Simulation summary

HSE06 predicts that monoclinic In₂V₂O₇ [C2/m] has a formation energy of -2.1 eV per atom.